{"compound": "Mg2OS", "space_group": "Pmmn", "method": "HSE06", "calculated E_g [eV]": 4.4}
{"compound": "SiTe2", "space_group": "#72", "method": "HSE06", "calculated E_g [eV]": 0.8}
{"compound": "LiRhS2", "space_group": "#164", "method": "HSE06", "calculated E_g [eV]": 1.9}
{"compound": "SrCaSi", "space_group": "#62", "method": "HSE06", "calculated E_g [eV]": 0.8}